First-principles data

[rev-vdW-DF2] HfCp(NMe2)3 adsorbed on bare TiN(111), ending in Ti, coverage 0.68 per nm², reacted: split into HfC11H20N3 (on Ti) and 3 × H (on Ti), 3 Hf-C and 4 C-H bonds opened and 1 Hf-H bond formed (remark: the same calculation in r2SCAN+rVV10 missed its lab check; other products may be lower): reactive chemisorption energy, gas-phase reference (negative = exothermic) = -9.47 eV
[HISS] near-interface Zn vacancy with added H in an amorphous HfO2/amorphous InGaZn4O7 stack, 2.2 Å deep in a-InGaZn4O7, measured from interface 1 (remark: one site in one model; shallow levels aren't counted; the passivant doesn't stay bonded at the defect; the defect moves or rebonds away from this site; includes a wider rearrangement of the stack; its depth differs with its charge): stable charge state at the VBM of amorphous InGaZn4O7 = 3 e, q at E_F = E_CBM of amorphous InGaZn4O7 = -1 e
[detailed balance with unit sticking on r2SCAN+rVV10//rev-vdW-DF2] AlHBr2 adsorbed on Al-terminated Al3Ti(110) (remark: the same calculation in rev-vdW-DF2 missed its lab check on binding energies): base-10 logarithm of the desorption rate constant in s⁻¹ at 200 °C = -6.4, base-10 logarithm of the desorption rate constant in s⁻¹ at 300 °C = -2.3, base-10 logarithm of the desorption rate constant in s⁻¹ at 400 °C = 0.5
[RPBE//r2SCAN+rVV10] GaN(0001) with every outermost Ga singly capped (NH2:NH3 = 3:1), etch step *Ga + *NH2 + HF(g) → *Ga-F + NH3(g) (HF turning NH2 into NH3), 1.05 nm^2 surface supercell (remark: not checked against measurements; includes a rearrangement after desorption; the polar slab has an unscreened field): reaction energy of the product desorption step = -2.28 eV
[r2SCAN+rVV10] polar orthorhombic (Pca21) Hf0.5Zr0.5O2 with Be on 9.38% of the cation sites and compensating vacancies on 4.69% of the O sites, stress-free, one quasi-random Zr15Hf14Be3O61 cell, uniform polarization reversal through the tetragonal structure (remark: not checked against measurements; the tetragonal structure is distorted; the reversed state isn't stable): barrier to reach the tetragonal phase = 55.9 meV per formula unit
[r2SCAN+rVV10] Si(111) capped by a monolayer of F, one on each topmost Si, etch step (*Si)3Si• + CF4(g) → (*Si)3SiF + CF3(g) (the dangling bond taking F from CF4), 1.15 nm^2 surface supercell (remark: not checked against measurements): adsorption energy before reaction (negative if bound) = -0.18 eV, reaction energy from the separated reactants to the separated products = -0.20 eV, ΔE_rxn (separated reactants → adsorbed products, before desorption) = -0.39 eV, reaction energy of the product desorption step = 0.19 eV
[HSE] Al2O3 layer on the (0001) surface of GaN, O atom (bonded to 3 Al at 1.71 to 1.93 Å; 3.0 Å from the defect's centre; 2.9 Å into the amorphous Al2O3 from the interface at the N face (000-1) of GaN) at interstitial H (charge -1; 5.0 Å into the amorphous Al2O3 from the interface at the N face (000-1) of GaN) in a stack (remark: one small model of the interface; the glass has partly ordered): ground-state IAO charge of O = -0.91 e
[r²SCAN] C at a (10-11)[1-210] STGB in hcp Ru, interstitial occupancy, solute areal density of 1.52×10¹⁴ cm⁻²: smallest distance between an carbon atom and any ruthenium atom = 1.99 Å, q_Bader(C solute) = -0.85 e, change in grain boundary normal expansion with respect to the clean boundary = 0.06 Å
[HSE06-D3(BJ)//r2SCAN+rVV10] fluorinated (-111) surface of monoclinic HfO2 with 18.3 F atoms per nm², reaction Hf(hfac)* + 3 F* → Hf vacancy + HfF3(hfac)(g) at a top Hf atom (originally bonded to already come out onto the surface, 6.3 Å from its site, and has 6 F), rebuilt surface, 1.31 nm² simulation cell (remark: not checked against measurements; the surface has many rebuilt forms, and lower ones may exist; the surface is metastable, as it has a lower form): E_des(etch product) = 2.85 eV
[PBE0-D3(BJ)/SMD//B3LYP-D4] the aqueous cleavage of the Si-Cl bond of Si(OSiH3)3-Cl (a cluster model of SiO2 with leftover Cl) by water, 3 further explicit waters, in pure water, direct path with no adduct (remark: this method missed its lab check): G(reactant complex) − G(separated reactants) at 25 °C = 27.1 kJ mol⁻¹, ΔG(25 °C) for separated reactants → TS (Si–Cl cleavage with Si–O formation and 2 H transfers) = 53.8 kJ mol⁻¹, free energy of the product complex with respect to the isolated reactants at 25 °C = -16.7 kJ mol⁻¹
[r2SCAN+rVV10] amorphous Al2O3 surface with an OH density of 7.2 nm⁻², reaction O-H* + MoCl5 → O-MoCl4* + HCl at a full inhibitor layer of HCOOH (bound by HCOOH + OH* → CHO2* + H2O; 4.5 per nm²), less one molecule per cell,, simulation cell cross-section 1.11 nm² (remark: one patch of a glass that a learned potential made; the slab has a lower form): H–Cl distance of the forming or breaking bond in the activated complex = 1.49 Å, Mo–O distance of the forming or breaking bond in the activated complex = 1.95 Å, O–H distance of the forming or breaking bond in the activated complex = 1.31 Å, Mo–Cl distance of the forming or breaking bond in the activated complex = 2.62 Å
[LDA] Hf-doped SrTiO3 perovskite (1 Hf replacing Ti per 4 f.u.), (111) film clamped to the lattice of SrRuO3, space group P1, pseudocubic axes a ≤ b ≤ c (remark: not checked against measurements; for one orientation of the dopants; the cell is polar, so this may be a frozen ferroelectric's response; omits the quantum motion that keeps real SrTiO3 non-polar; includes local shifts around the defects): P_ionic from formal oxidation states = 6.8 μC cm⁻²
[HSE] InGaZnO4 (space group P2/m), F on O's site next to Li on Zn's site, Ga and Zn ordered in rows, charge +1, spin 1/2, on the O site with 3 In and 1 Zn at a mean 2.12 Å, about Cs symmetry, nucleus: F with 1 Li at 2.08 Å and 3 In at 2.28 to 2.32 Å, part of the defect, 2.83 Å from the atom with the most spin (remark: in a test radical the isotropic part was over 25% off the all-electron value): ¹⁹F isotropic hyperfine interaction A_iso = -2.51 MHz, anisotropic ¹⁹F hyperfine constant b (A∥ = a + 2b) = 10.6 MHz
[ωB97M-V/SMD//B3LYP-D4] second transition state in the aqueous cleavage of the Si-O bond of Si(OH)3-OSn(OH)3 (a cluster model of a silicate of Sn) by HF with H3O⁺, 3 further explicit waters, etchant at 1 mol/L, its parts already together, associative path; at this point: 2 H transfers: Wiberg bond index (WBI) for the Si-O bond to the departing group = 0.57, IAO atomic charge at the Si centre = 1.90 e, IAO charge q(O) of the leaving atom = -1.01 e
[rev-vdW-DF2//r2SCAN+rVV10] bare Cu(111), reaction [C5H7O2]* + Hf(MeCp)2Me(OMe) → Me* + [C5H7O2]Hf(MeCp)2(OMe)* (Hf(MeCp)2Me(OMe) = methoxo(methyl)bis(methylcyclopentadienyl)hafnium) at a full inhibitor layer of acetylacetone (enol) (bound by Hacac → C5H7O2* + ½ H2; 2.7 per nm²), 1.48 nm² cell (remark: not checked against measurements; a product has no bond to the surface, and might desorb): energy change of reaction from isolated reactants to adsorbed products = -1.40 eV
[RPBE//rev-vdW-DF2] γ-MoC (space group P-6m2) (remark: not checked against measurements): heat of formation at 298 K from harmonic phonons = -0.129 eV/atom
[rev-vdW-DF2] CH3Cl* → CH3* + Cl* on Al/Ni-terminated NiAl(110) (remark: this method missed its lab check): energy barrier for the surface reaction from the adsorbed initial state = 0.85 eV, TS energy vs. gas-phase reactant = 0.52 eV
[PBE0-D3(BJ)/SMD//B3LYP-D4] the aqueous cleavage of the Si-Si bond of Si(OSiH3)2(SiH3)-SiH3 (a cluster model of silicon under its native oxide) by OH⁻, 3 further explicit waters, etchant at 1 mol/L, associative path (remark: this method missed its lab check): G(reactant complex) − G(separated reactants) at 25 °C = 37.5 kJ mol⁻¹, Gibbs free energy at 25 °C of adduct intermediate Int1 referenced to the infinitely separated reactants = 8.1 kJ mol⁻¹, Gibbs free energy of TS2 (Si–Si bond cleavage) relative to the separated reactants at 25 °C = 14.3 kJ mol⁻¹, G(INT2) − G(separated reactants) at 25 °C (bond broken, new group on the center) = -6.0 kJ mol⁻¹, ΔG(TS3, H transfer) vs. separated reactants at 25 °C = -10.1 kJ mol⁻¹, free energy of the product complex with respect to the isolated reactants at 25 °C = -111.7 kJ mol⁻¹
[LAK on r2SCAN geometries] a-InGaO (In:Ga = 3:1), Ga atom (bonded to 4 O at 1.84 to 1.87 Å), defect-free quenched configuration #3 (remark: such values missed their lab check; a learned potential made the glass): ⁷¹Ga quadrupole coupling constant (C_Q) = 11.2 MHz
[optB88-vdW//rev-vdW-DF2] SiF3I* on Si-terminated PtSi(011) (setting with b < a < c) (remark: the same calculation in rev-vdW-DF2 missed its lab check on binding energies): adsorption Gibbs free energy ΔG_ads(T, p) at T = 200 °C and p = 10 Pa, harmonic approximation = 0.78 eV, adsorption Gibbs free energy ΔG_ads(T, p) at T = 300 °C and p = 10 Pa, harmonic approximation = 1.02 eV, adsorption Gibbs free energy ΔG_ads(T, p) at T = 400 °C and p = 10 Pa, harmonic approximation = 1.26 eV
[optB88-vdW//rev-vdW-DF2] H loss from adsorbed HCOOH to give HCOO* and H* on Rh(111) after preadsorption of 1.9 C5H5 per nm², cell cross-section 1.57 nm^2 (remark: the same calculation in rev-vdW-DF2 missed its lab check on clean surfaces' barriers; any barrier to entering the layer is left out): TS energy vs. gas-phase reactant = -0.51 eV
[harmonic transition-state theory on optB88-vdW//rev-vdW-DF2] the reaction SiF* + H* → HF* + Si* on Si-terminated C54-TiSi2(111) (remark: the same calculation in rev-vdW-DF2 missed its lab check on barriers; the surface itself rearranges; a lower path, on which other bonds change too, may exist): log10 of the reverse rate constant in s⁻¹ at 300 °C, per site at unit coverages = 8.6
[transition-state theory on ωB97M-V//PBE0-D3(BJ)] the gas-phase reaction Zn(OEt)2 + H2S → Zn(OEt)(SH) + EtOH (remark: not checked against measurements; the reactants first form a complex; the barrier from the reactants' complex may be much higher): common logarithm of the pseudo-unimolecular rate constant in s⁻¹ at 200 °C with the co-reactant at 100 Pa = 3.7, common logarithm of the pseudo-unimolecular rate constant in s⁻¹ at 300 °C with the co-reactant at 100 Pa = 3.5, common logarithm of the pseudo-unimolecular rate constant in s⁻¹ at 400 °C with the co-reactant at 100 Pa = 3.3
[HISS] an O vacancy near the interface of SiO2 on Si0.75Ge0.25(001) strained to Si, 2.0 Å into the amorphous SiO2 from interface 1, total charge 0, reaction: Si-Si + H2O → Si-OH + H-Si (remark: one path at one site in one model; not checked against measurements): forward energy barrier = 1.10 eV, energy of the transition state relative to the final state = 2.48 eV, reaction energy = -1.38 eV
[r²SCAN] tantalum mononitride (space group P-6m2), Ti dopant on a Ta site (Ti(Ta)): net Bader charge of titanium = 1.55 e, μ(Ti) = 0.0 μ_B, V_rel = -1.8 Å^3, closest Ti-N contact = 2.23 Å, closest Ti-Ta contact = 2.86 Å
[RPBE//rev-vdW-DF2] the reaction C2H5* → C2H4* + H* on Co(0001) (remark: not checked against measurements): reaction energy for separately adsorbed reactants and products = -0.24 eV
[r2SCAN+rVV10] unsaturated bond on a Si atom bonded to three other Si atoms, close to the interface of Al2O3 on Si(001), 0.5 Å into the Si from interface 2, the lower (001) face of Si against Al2O3, total charge 0, reaction: Si• + HF → Si-F + H (remark: one path at one site in one model; the released atom ends up bonded, not free; an end point may not be fully relaxed; more than one step, with one saddle converged; the path dips below its end; the products have a lower arrangement; not checked against measurements): energy of the transition state relative to the final state = 0.45 eV
[RPBE-D3//r2SCAN+rVV10] SiMe2(NMe2)2 adsorbed on Si0.5Ge0.5(100)-(2×1), with one Cl on each dimer atom, molecularly adsorbed at 0.82 per nm² (remark: not checked against measurements; the gap nearly closes, so it's sensitive to the cell and method; one random arrangement of the alloy): adsorption energy E_ads (negative = exothermic) = -0.43 eV
[r2SCAN+rVV10] p(2×1)-O/Mo(110) (0.5 ML, threefold hollow), F atom (bonded to W, and to Mo of the surface; one of 2 alike) of intact adsorbed WF6, 0.89 nm⁻² coverage: F–W bond length = 2.08 Å, distance from adsorbate F to the bonded surface Mo atom = 2.17 Å, height h above the top non-H atom of the adsorbate-free slab = 1.0 Å
[r2SCAN+rVV10] bare W(110) following chlorine adsorption, 7.1 × 10¹⁴ cm⁻² Cl added, 0.85 nm^2 surface supercell (remark: this method missed its lab check on level shifts): work function Φ = 4.45 eV, change in work function from the unmodified surface = -0.49 eV
[HSE] Cd-doped monoclinic HfO2 (P21/c) with Cd on 6.25% of cation sites and charge-compensating vacancies on 3.12% of O sites, cell and ions relaxed to zero stress, single Hf30Cd2O62 SQS cell: ⟨ε^S⟩, static relative permittivity = 16.9, minimum principal value of the static relative permittivity tensor at fixed strain = 14.7, intermediate principal static dielectric constant at constant strain = 17.4, maximum principal static dielectric constant, strain-clamped = 18.5
[CCSD(T)//ωB97X-D3(BJ)] electron-impact fragmentation of Bi(OH)2 gas into the positive ion Bi(OH)⁺ and the negative ion OH⁻ (remark: not checked against measurements): thermochemical threshold E_th(0 K) = 8.71 eV